2H-tungsten sulfoselenide was studied in r2SCAN+rVV10, where its magnetization M equals 0.00 Bohr magnetons per atom.